DFT results

CsBS2 (Immm) / r²SCAN / density 3.269 g/cm³ / mean distance to the nearest neighbour 2.312 Å / lattice constant a 5.222 Å / lattice constant b 7.069 Å / lattice constant c 11.44 Å / mean distance from the B site to its 4 nearest neighbours 1.938 Å
Cu2Ag (P63/mmc) / HSE / density of states within about 0.2 eV of the Fermi level 0.199 states/eV per atom
Ru3Ir3Co (Cm), spins 120° spiral / r²SCAN / net magnetic moment 0.00 μB/atom
orthorhombic Hf<sub>3</sub>AlAs (hafnium aluminum arsenide) (Cmcm, no. 63) / HISS / computed band gap 0.00 eV
ZnBi2 (P-3m1) / TPSS (remark: doubtful: the cells may differ in a second way, such as a distortion that only some of them made, so their differences needn't come from the stated change) / density of states within about 0.2 eV of the Fermi level 0.495 states/eV per atom
monoclinic C<sub>16</sub>H<sub>6</sub>S<sub>6</sub> (C2/c, no. 15), at 1.5 GPa / HSE06+D3(BJ) / mean electron effective mass 2.38 m_e
orthorhombic lithium aluminate (Aem2, no. 39) / RPA@r²SCAN / formation energy -2.92 eV/atom; vs experimental value: LiAlO2 (phase not stated): formation enthalpy = -284.5 kcal/mol
tetragonal chromium nitride (I4/mmm, no. 139), +2% biaxial strain in the (110) plane, other dimensions held / MVS / net magnetic moment 0.00 μB/atom